ordered Pd<sub>4</sub>Te<sub>0.5</sub>Se<sub>0.5</sub> [C2], -1% isotropic strain within the (001) plane; hybrid DFT (HSE06); DOS within ~0.2 eV of E<sub>F</sub> 0.484 states/eV per atom
Ta-Ag compound Ta<sub>3</sub>Ag [Cmmm], under an applied pressure of 8 GPa; DFT-PBEsol; DOS within ~0.2 eV of E<sub>F</sub> 0.746 states/eV per atom; avg. Fermi velocity v<sub>F</sub> 4.288 10⁵ m/s
iron gallium germanide (Fe<sub>4</sub>Ga<sub>3</sub>Ge) [P4/mmm]; PBEsol+SOC; magnetization M 0.20 μ_B/atom
Ga2PAs [P-4m2], on the lattice of In2PAs; GFN1-xTB (tight binding) (remark: without LO-TO splitting); highest phonon wavenumber at q = 0 (without LO–TO splitting) 229 cm⁻¹
Fe2NiAl3 [P4/mmm]; RPA@PBEsol (remark: doubtful: it includes the strain energy of another functional's geometry); ΔH<sub>f</sub> -0.38 eV/atom
Sc4FeZn3 [P4/mmm]; DFT (r2SCAN); V/N 17.6 Å³/atom
Mg2ZnCdO4 [P1], P1 order; SevenNet-0 (machine-learned potential); incompressibility 147 GPa
Cu-Cd compound Cu<sub>7</sub>Cd [Fm-3m], uniaxially strained by +0.75% along [001]; PET-OMat-S (machine-learned potential); V/N 13.0 Å³/atom